Simulation summary

1. hexagonal MoSi2(10-11) surface (Si-terminated) containing one P-on-Mo point defect at a depth of 1.2 Å, relaxed P position: off-site: rev-vdW-DF2 (remark: this method missed its lab check on pure metals; a host atom moved far off its site) ΔE_sub (P from PH3(g) − 3/2 H2(g), Mo to Mo(s)) 1.25 eV, solute segregation energy (zero at the corresponding site 4.6 Å deep, negative where this site is more stable) -2.60 eV
2. Cu in place of one Ni atom 0.1 Å below the Ni/Si-terminated NiSi(010) surface, axes b < a < c: BEEF-vdW on rescaled rev-vdW-DF2 geometries (remark: the same calculation in rev-vdW-DF2 missed its lab check on pure metals) ΔE for host + Cu(s) → host with Cu replacing one Ni + Ni(s, ferromagnetic) 0.60 eV, solute segregation energy (zero at the corresponding site 5.0 Å deep, negative where this site is more stable) -0.69 eV